Simulation summary

We ran DFT-PBEsol on intermetallic Sc2HfZr3Al6 (space group #44) (ordered Imm2 structure with 67% unlike-atom pairs) (remark: doubtful: it relaxed to a cell whose proportions differ from the given one's by over 8%) and found that its calculated band gap is 0.00 eV.
We ran DSH on rhombohedral BiAlO3 (space group R3c) (+1.2% uniaxial strain along [11-20]) and found that its calculated band gap is 4.83 eV.
When intermetallic Zn8Sn (space group #139) (using the Cu8Sn cell parameters) is calculated with DFT-HSE06, the calculated band gap is 0.00 eV.
We ran DFT-HSE06 on LaAgW2O8 (lanthanum silver tungsten oxide) (space group #82) (+1% [110] uniaxial strain) and found that its calculated band gap is 4.75 eV.
When RbSbV2O6 (space group #121) (P = 6 GPa) is calculated with DFT-PBEsol, the calculated band gap is 0.00 eV.
When hexagonal TeSb2 (space group #164) (P = 1 GPa) is calculated with optB88-vdW, the calculated band gap is 0.00 eV.
When Co2PdSi2 (cobalt palladium silicide) (space group #156) is calculated with DFT-PBEsol, the calculated band gap is 0.00 eV.
When Pb7S5SeTe (space group #160) is calculated with DFT-HSE06, the calculated band gap is 0.87 eV.
When intermetallic PtPd3 (space group #65) is calculated with DFT-HSE06, the calculated band gap is 0.00 eV.
When LiNbCoAl (space group F-43m) is calculated with DFT-PBEsol, the calculated band gap is 0.49 eV.
We ran DFT (LDA) on CSe2 (space group #136) (P = 1 GPa) and found that its calculated band gap is 1.42 eV.
In the lab, Ca3V2O8 (R3c) shows an optical gap of 3.5 eV (fundamental absorption boundary, optical absorption). When Ca3V2O8 (calcium vanadium oxide) (space group #5) is calculated with DFT-HSE06, the calculated band gap is 5.08 eV.
When Ba2CaO3 (barium calcium oxide) (space group #164) is calculated with r2SCAN0, the calculated band gap is 4.67 eV.
We ran DFT-HSE06 on BiCrBr6 (bismuth chromium bromide) (space group #5) and found that its calculated band gap is 2.53 eV.
When InAl3BAs5 (space group R3m) is calculated with r2SCAN+rVV10, the calculated band gap is 0.00 eV.
We ran DFT-HSE06 on Mg4Zr3TiO12 (magnesium zirconium titanium oxide) (space group #123) (P = 2 GPa) and found that its calculated band gap is 1.51 eV.
We ran HSE12 on PtP (platinum phosphide) (space group #166) ((0001) biaxial strain, ε = -4.5%) and found that its calculated band gap is 0.00 eV.
We ran DFT-PBEsol on intermetallic Nb5Cr2 (space group #166) (using the Nb5Mo2 cell parameters) and found that its calculated band gap is 0.00 eV.
When La4ScGa3O12 (lanthanum scandium gallium oxide) (space group #2) is calculated with DFT-PBEsol, the calculated band gap is 4.26 eV.
We ran PBEsol+DMFT on Ni3Sb2 (nickel antimonide) (space group #72) (using the Pd3Sb2 cell parameters) and found that its calculated band gap is 0.00 eV.
When Zn4SSeTe2 (space group #121) is calculated with PBE0, the calculated band gap is 2.62 eV.
When C3GeSi10 (space group R3m) is calculated with DFT-r2SCAN, the calculated band gap is 0.00 eV.
We ran DD-RSH-CAM on CuZrPO5 (space group #15) and found that its calculated band gap is 5.60 eV.
When Mg2ZnHgTe4 (magnesium zinc mercury telluride) (space group #39) is calculated with DFT-r2SCAN, the calculated band gap is 1.67 eV.